{"compound": "In2Cu2Sn3", "space_group": "I4/mmm", "method": "MS1", "density of states within about 0.2 eV of the Fermi level [states/eV per atom]": 0.430}
{"compound": "TiNi2Zn", "space_group": "P4/mmm", "method": "r2SCAN+rVV10", "density of states within about 0.2 eV of the Fermi level [states/eV per atom]": 0.759, "mean Fermi velocity [10⁵ m/s]": 3.241}